First-principles data

Formula; Space group; Method; ΔH_f [eV per atom]; observed
CuZn3AlSe2S3; C222; hybrid DFT (HSE06); -0.93; -
BaPtO3; Pnma; DFT (r2SCAN); -1.74; -
tetragonal SrPa₂O₆; #139; DFT (r2SCAN); -3.82; -
orthorhombic MgCrO₄; #63; hybrid DFT (HSE06); -1.95; MgCrO4 (phase not stated): formation enthalpy -318.3 kcal/mol